Calculated properties

We ran DFT-r2SCAN on the dilute limit of F doping in titanium aluminium carbide 312 MAX phase and found that its E_sol(F_C) is -3.77 eV, its ΔH_sol(F on C site) at saturation is 1.13 eV and its relaxation volume of F on the C site is 0.2 Å3.
We ran DFT-PBEsol on the dilute limit of F doping in hexagonal Zr4AlC3 (space group P6_3/mmc, No. 194) and found that its E_sol(F_C) is -3.63 eV, its ΔH_sol(F on C site) at saturation is 0.96 eV and its relaxation volume of F on the C site is -0.9 Å3.
When the dilute limit of F doping in orthorhombic HfNb2C2 (space group Immm, No. 71) is calculated with DFT-r2SCAN, the E_sol(F_C) is -1.90 eV, the ΔH_sol(F on C site) at saturation is 3.04 eV and the relaxation volume of F on the C site is 0.5 Å3.
When the dilute limit of F doping in orthorhombic Y4C5 (space group Pbam, No. 55) is calculated with DFT-r2SCAN, the E_sol(F_C) is -4.99 eV, the ΔH_sol(F on C site) at saturation is 1.14 eV and the relaxation volume of F on the C site is -2.1 Å3.
When a dilute F solute in Hf4AlC2 (space group Cmcm) is calculated with DFT-r2SCAN, the E_sol(F_C) is -3.76 eV, the ΔH_sol(F on C site) at saturation is 1.28 eV and the relaxation volume of F on the C site is 1.5 Å3.